Simulation summary

* Co₃Ni₈ in No. 12: r²SCAN bulk modulus 221 GPa
* CaPd2Zn3 in P6/mmm: r²SCAN absorption of a small sphere in water (400 to 700 nm) 30 μm²/μm³, absorption of a small sphere in water (700 to 1350 nm) 3.8 μm²/μm³
* Ba₂Pt₅Au₅ in No. 47: r²SCAN states at the Fermi level 0.42 per eV per atom
* Ba₂Sr₅Sb₃O₂ in No. 139: r2SCAN+rVV10 states at Fermi level with spin-orbit coupling 0.40 per eV per atom